Simulation summary

Crystal & Symmetry & Functional & Result \\
\hline
LiCu5As2S8 & Pm, #6 & hybrid DFT (HSE06) & computed smallest direct band-gap energy Eg,dir 1.15 eV; computed SOC-corrected band gap 1.14 eV \\
AgZn6Al17O32 & P-42m, #111 & G0W0 with spin-orbit coupling & computed band gap 5.14 eV \\
ZnMoN2 & P63/mmc & DFT (r2SCAN) & heat of formation -0.42 eV atom⁻¹ \\
La2BeB7 & Pnma, #62 & r2SCAN+rVV10 & heat of formation -0.53 eV atom⁻¹ \\